Task: estimate the r²SCAN result for In_Cu in a-Cu50Ta50 (mean over sites) (remark: a learned potential made the glass).
Answer: Bader charge of In -0.17 e, Bader atomic volume of In 17.6 Å^3, local magnetic moment of In 0 μB and first-neighbour distance of the In atom 2.52 Å

Q: What does HSE06 on r2SCAN+rVV10 geometries give for monoclinic Hf0.5Zr0.5O2 (P21/c) alloyed with Sn at 6.25% of the metal sites (clamped to the polar phase's (111) plane at +2% biaxial strain, in its own lowest orientation, one quasi-random Hf15Zr15Sn2O64 cell) (remark: not checked against measurements)?
A: The theoretical band gap Eg (counting any defect levels) is 5.49 eV.

Task: estimate the BEEF-vdW on rev-vdW-DF2 geometries result for an ordered monolayer of the thiol C11H22S (R-SH → RS* + ½ H2, R = undec-10-enyl) on clean aluminum (111) surface (4.15 molecules per nm², 2 per cell) (remark: this kind of calculation missed its lab check; such changes were mostly too negative; a thicker slab binds a little more weakly).
Answer: work function change upon coating -0.45 eV

Q: What does HSE06 on r2SCAN geometries give for an O atom (bonded to 2 Ga and 1 Zn at 1.81 to 1.98 Å) in gallium zinc oxide (amorphous, 1 Ga per 1 Zn) (defect-free, quenched sample 7) (remark: such values missed their lab check; a learned potential made the glass)?
A: The ¹⁷O quadrupole coupling C_Q (eQV_zz/h) is -4.74 MHz.

Q: What does PBEsol ΔSCF on r2SCAN+rVV10 geometries give for a surface Ta atom (bonded to 5 N, and to N of the adsorbate; 0.6 Å below the adsorbate-free surface's top heavy atom) beside intact adsorbed NH3 on bare cubic TaN(100), distorted (coverage 0.65 per nm²) (remark: its lab check passed, but had no case like this; the thin slab distorts; the surface is metastable, as it has a lower form; the slab is probably too thin, so it may be 0.4 eV off; its calibration, in a metal, may not carry over)?
A: The Ta 4f7/2 BE (vs. EF, one-point calibration to experiment) is 23.72 eV.

Q: What does PBEsol ΔSCF on r2SCAN+rVV10 geometries give for a Si atom (in C3H9Si; bonded to 3 C, and to 3 Ta of the surface) of reacted SiHMe3 (split into C3H9Si (on Ta) and H (on Ta)) on bare Ta(110) (coverage 0.81 per nm²) (remark: not checked against measurements; other products may be lower)?
A: The core-level Si 2p3/2 binding-energy shift (relative to Si bonded to H and 3 C in gaseous SiHMe3, after adding the adsorbate-free surface's work function) is -1.23 eV.

Task: estimate the HSE06 on r2SCAN geometries result for a Zn atom (bonded to 4 O; to 5 O without the defect; 2.26 Å from the defect) at an O vacancy (charge +2; the missing O was bonded to 1 Ga and 3 Zn; nearest metals Ga at 1.8 Å, Zn at 2.2 Å, Zn at 2.3 Å, Zn at 2.3 Å and Zn at 3.1 Å) in amorphous Ga-Zn oxide (Ga:Zn = 1:2) (remark: such values missed their lab check; a learned potential made the glass).
Answer: ⁶⁷Zn NMR quadrupolar coupling parameter C_Q 32.9 MHz

Task: estimate the r²SCAN result for an O atom (bonded to 2 In and 2 Ga; 2.91 Å from the defect) at an O vacancy (charge 0; the missing O was bonded to 3 Ga; nearest metals Ga at 1.5 Å, Ga at 1.5 Å, Ga at 2.4 Å, Ga at 3.0 Å and Ga at 3.0 Å) in amorphous In-Ga oxide (In:Ga = 1:2) (remark: such values missed their lab check; a learned potential made the glass).
Answer: ¹⁷O quadrupole coupling C_Q (eQV_zz/h) 3.55 MHz and EFG asymmetry parameter η 0.78

Q: What does r²SCAN give for B incorporated on the Be sublattice paired with B incorporated on the Be sublattice (B_{Be}–B_{Be}) in wurtzite BeO (charge -2) (remark: leaves out electrons in basins with no nucleus)?
A: The net Bader charge of one oxygen atom located 1.5 Å from the centre of the defect is -1.68 e, the net Bader charge of one oxygen atom located 1.7 Å from the centre of the defect is -1.68 e, the net Bader charge of one beryllium atom located 1.9 Å from the centre of the defect is 1.69 e, the net Bader charge of one beryllium atom located 2.0 Å from the centre of the defect is 1.72 e, the net Bader charge of one beryllium atom located 2.3 Å from the centre of the defect is 1.72 e and the avg. Bader charge (2 O sites, 2.4 Å from defect center) is -1.70 e.

Q: What does r2SCAN+rVV10 give for the reaction Si-O + HCl → Si-Cl + H-O of one molecule with one Si-O bond in borosilicate glass with an atomic ratio B:Si = 4:15 (modeled as Si30B8O72) (at one 1.63 Å bond picked for a low product, with the attacked Si bonded to 4 O, and the leaving O to 1 B and 1 Si at an angle of 137° to the bond, in the product) (remark: the glass is a bond-switching model)?
A: The Bader effective charge of the Si being attacked is 3.20 e, the QTAIM charge of the leaving O atom is -1.45 e, the Bader charge on the Cl atom of the molecule is -0.75 e and the atoms-in-molecules (AIM) net charge of the transferred hydrogen is 0.64 e.

Task: estimate the LAK on r2SCAN geometries result for a Zn atom (bonded to 3 O and 1 H; to 4 O without the defect; 1.79 Å from the defect) at an O vacancy holding one H (charge +1; as H on metal; the missing O was bonded to 5 Zn; nearest metals Zn at 1.9 Å, Zn at 2.3 Å, Zn at 2.3 Å, Zn at 2.4 Å and Zn at 2.7 Å) in amorphous Ga-Zn oxide (Ga:Zn = 1:5) (remark: such values missed their lab check; a learned potential made the glass).
Answer: ⁶⁷Zn NMR quadrupolar coupling parameter C_Q 26.0 MHz

Q: What does r²SCAN give for a Ga atom (neighbours O at 1.87, 1.89 and 1.92 Å; H at 1.68 and 1.79 Å; nearest metal Ga at 3.15 Å; 1.59 Å from the defect) at an O vacancy holding two H (charge 0; as two H on metals; the missing O was bonded to 2 In and 2 Ga; nearest metals Ga at 1.6 Å, Ga at 1.9 Å, In at 2.9 Å, In at 3.4 Å and In at 3.5 Å) in amorphous In-Ga-Zn oxide (In:Ga:Zn = 3:2:1) (remark: such values missed their lab check; a learned potential made the glass; includes a lasting rearrangement of the glass)?
A: The ⁷¹Ga C_Q is -9.1 MHz and the EFG asymmetry parameter η is 0.63.

Task: estimate the r2SCAN+rVV10//rev-vdW-DF2 result for the AlHCl2* → AlCl2* + H* step on a η2-CuAl(001) slab with Al/Cu termination, Miller indices referred to axes b < c < a (remark: the same calculation in rev-vdW-DF2 missed its lab check).
Answer: barrier height from the adsorbed reactant to the transition state 0.70 eV and apparent activation energy relative to the gas-phase reactant -1.53 eV

Task: estimate the transition-state theory on r2SCAN+rVV10 result for a C adatom on Mo(211) (remark: this method missed its lab check on barriers; the slab's magnetism may be an artefact).
Answer: hopping rate per path in the easiest direction at 25 °C 4.2e-05 s⁻¹, hopping rate per path in the easiest direction at 100 °C 0.13 s⁻¹, hopping rate per path in the easiest direction at 250 °C 1100 s⁻¹ and hopping rate per path in the easiest direction at 400 °C 180000 s⁻¹

Task: estimate the HSE06 result for Si incorporated on the Al sublattice paired with C incorporated on the O sublattice (Si_{Al}–C_{O}) in sapphire (Al2O3) (charge +1, spin 1, about C1 symmetry, nucleus: C with 1 Si at 1.83 Å and 3 Al at 2.00 to 2.18 Å, part of the defect and with the most spin).
Answer: isotropic HFCC for ¹³C 31.3 MHz, b(¹³C) (where A∥ = a + 2b) -35.1 MHz, local spin population from Voronoi analysis 1.438 electrons, s contribution to the site's PAW-sphere spin magnetisation 0.036 electrons and PAW-sphere p spin population of the atom 0.765 electrons

Task: estimate the HSE06 on r2SCAN geometries result for an H atom (of a hydroxyl; nearest O at 0.993 and 1.68 Å; its O has Ga at 1.84 Å (which has 4 O), Ga at 1.92 Å (5 O)) at interstitial H (charge +1; as a hydroxyl; nearest metals Ga at 2.3 Å, Ga at 2.4 Å, Ga at 2.6 Å, Ga at 3.3 Å and Ga at 3.3 Å) in gallium zinc oxide (amorphous, 2 Ga per 1 Zn) (remark: such values missed their lab check, which had only other elements; a learned potential made the glass).
Answer: C_Q(²H) 0.210 MHz and EFG asymmetry parameter η 0.14